First-principles data

When FH5Na2Sn (I4mm) is calculated with r²SCAN, the ρ_calc is 2.795 g/cc, the mean nearest-neighbour distance is 2.024 Å, the unit-cell parameter a is 5.022 Å, the c is 8.893 Å and the Na-site bond length averaged over the 12 nearest neighbours is 2.754 Å.
We ran r²SCAN on F6SnTl2 (Fm-3m) and found that its ρ_calc is 6.575 g/cc, its mean nearest-neighbour distance is 2.222 Å, its unit-cell parameter a is 8.654 Å and its mean first-shell distance at the F site is 1.981 Å.
When Cl6PbSr (R-3m) is calculated with r²SCAN+D3(BJ), the ρ_calc is 3.076 g/cc, the mean nearest-neighbour distance is 2.600 Å, the c is 7.488 Å and the Pb-site bond length averaged over the 6 nearest neighbours is 2.546 Å.
We ran r²SCAN on PbBeSTe (R3m) (at 0.5 GPa) and found that its ρ_calc is 6.568 g/cc, its mean nearest-neighbour distance is 2.560 Å and its Be-site bond length averaged over the 6 nearest neighbours is 2.723 Å.
We ran PBEsol on AgGe2Ni (P21/m) and found that its ρ_calc is 8.382 g/cc, its mean nearest-neighbour distance is 2.480 Å, its unit-cell parameter a is 6.151 Å, its b-axis lattice constant is 2.949 Å, its c is 6.925 Å and its β (conventional cell) is 100.4 degrees.
We ran HSE06 on AsCaP (Pna21) and found that its ρ_calc is 2.795 g/cc, its mean nearest-neighbour distance is 2.485 Å, its unit-cell parameter a is 10.50 Å, its b-axis lattice constant is 5.273 Å, its c is 6.265 Å and its Ca-site bond length averaged over the 4 nearest neighbours is 2.906 Å.
When AlNb2Ru5 (Pmmm) is calculated with r²SCAN, the ρ_calc is 10.15 g/cc, the mean nearest-neighbour distance is 2.669 Å, the unit-cell parameter a is 3.546 Å, the b-axis lattice constant is 4.044 Å, the c is 8.189 Å and the Al-site bond length averaged over the 12 nearest neighbours is 2.788 Å.
When AgAl4NiPtRh (Pmmm) is calculated with PBEsol, the ρ_calc is 8.650 g/cc, the mean nearest-neighbour distance is 2.577 Å, the unit-cell parameter a is 2.925 Å, the b-axis lattice constant is 5.944 Å, the c is 6.320 Å and the Rh-site bond length averaged over the 8 nearest neighbours is 2.543 Å.
When BAl4AsSb4 (Imm2) is calculated with r²SCAN, the ρ_calc is 4.359 g/cc, the mean nearest-neighbour distance is 2.473 Å, the unit-cell parameter a is 4.175 Å, the b-axis lattice constant is 21.09 Å, the c is 5.889 Å and the B-site bond length averaged over the 4 nearest neighbours is 2.342 Å.
We ran r²SCAN on B4ScTa3 (Pmm2) and found that its ρ_calc is 11.24 g/cc, its mean nearest-neighbour distance is 2.141 Å, its unit-cell parameter a is 3.139 Å, its b-axis lattice constant is 3.335 Å, its c is 8.909 Å and its Sc-site bond length averaged over the 7 nearest neighbours is 2.514 Å.
We ran r²SCAN on FeGa2HgSr (P4/mmm) (remark: not the ground state; doubtful) and found that its ρ_calc is 7.432 g/cc, its mean nearest-neighbour distance is 2.542 Å, its unit-cell parameter a is 4.605 Å, its c is 5.093 Å and its Fe-site bond length averaged over the 6 nearest neighbours is 2.384 Å.
We ran r²SCAN on Al9SrV2 (P6/mmm) and found that its ρ_calc is 3.499 g/cc, its mean nearest-neighbour distance is 2.675 Å, its unit-cell parameter a is 9.013 Å, its c is 2.917 Å and its V-site bond length averaged over the 9 nearest neighbours is 2.664 Å.
We ran r²SCAN on LaSn2NbO6 (R-3) and found that its ρ_calc is 6.131 g/cc, its mean nearest-neighbour distance is 2.101 Å, its unit-cell parameter a is 6.317 Å, its c is 13.29 Å and its Nb-site bond length averaged over the 6 nearest neighbours is 2.003 Å.
When F6NO2P (C2/m) (+2% isotropic strain within the (001) plane) is calculated with r²SCAN+D3(BJ), the ρ_calc is 2.722 g/cc, the mean nearest-neighbour distance is 1.472 Å, the shortest F–neighbor distance in the first coordination shell is 1.610 Å, the first-shell F bond distance (max.) is 1.624 Å and the perpendicular strain ε_⊥ along the (001) normal is -1.246 %.
When CaMgZn2Se4 (Pm) is calculated with HSE06, the ρ_calc is 4.000 g/cc and the mean nearest-neighbour distance is 2.520 Å.
We ran r²SCAN on Cr3Si-type GeV3 (uniaxial [110] strain of -1.5%) and found that its ρ_calc is 7.075 g/cc, its mean nearest-neighbour distance is 2.422 Å, its shortest Ge–neighbor distance in the first coordination shell is 2.636 Å, its first-shell Ge bond distance (max.) is 2.652 Å and its mean transverse normal strain is 0.566 %.
When Al3AsIn2Sb4 (R3m) is calculated with r²SCAN, the ρ_calc is 4.780 g/cc, the mean nearest-neighbour distance is 2.642 Å, the unit-cell parameter a is 4.411 Å, the c is 53.97 Å and the Al-site bond length averaged over the 4 nearest neighbours is 2.667 Å.
When CuFeNi4 (Pmmm) is calculated with PBEsol, the ρ_calc is 9.197 g/cc, the mean nearest-neighbour distance is 2.458 Å, the unit-cell parameter a is 2.463 Å, the b-axis lattice constant is 3.502 Å, the c is 7.414 Å and the Cu-site bond length averaged over the 12 nearest neighbours is 2.477 Å.
When CdNi2Se4Zn (I-42m) is calculated with r²SCAN, the ρ_calc is 5.821 g/cc, the mean nearest-neighbour distance is 2.374 Å, the unit-cell parameter a is 5.731 Å, the c is 10.62 Å and the Ni-site bond length averaged over the 4 nearest neighbours is 2.317 Å.
When V5W2 (I4/mmm) is calculated with r²SCAN, the ρ_calc is 10.48 g/cc, the mean nearest-neighbour distance is 2.622 Å, the unit-cell parameter a is 3.062 Å, the c is 21.05 Å and the mean first-shell distance at the V site is 2.720 Å.
We ran r²SCAN on Au5S4Sb (P-1) and found that its ρ_calc is 9.220 g/cc, its mean nearest-neighbour distance is 2.359 Å, its unit-cell parameter a is 4.143 Å, its b-axis lattice constant is 7.270 Å, its c is 7.724 Å and its Sb-site bond length averaged over the 6 nearest neighbours is 2.792 Å.
We ran r²SCAN on SrSnCuSe3 (P21/m) and found that its ρ_calc is 5.483 g/cc, its mean nearest-neighbour distance is 2.702 Å, its unit-cell parameter a is 8.718 Å, its b-axis lattice constant is 4.096 Å, its c is 8.859 Å and its β (conventional cell) is 104.0 degrees.
We ran HSE06 on OTe4Zn5 (I-4) and found that its ρ_calc is 5.794 g/cc, its mean nearest-neighbour distance is 2.330 Å, its unit-cell parameter a is 9.182 Å, its c is 5.802 Å and its O-site bond length averaged over the 4 nearest neighbours is 2.037 Å.
When Cr2Ga2Se5 (P-3m1) is calculated with rVV10, the ρ_calc is 5.024 g/cc, the mean nearest-neighbour distance is 2.535 Å, the unit-cell parameter a is 3.906 Å, the c is 15.97 Å and the Cr-site bond length averaged over the 6 nearest neighbours is 2.670 Å.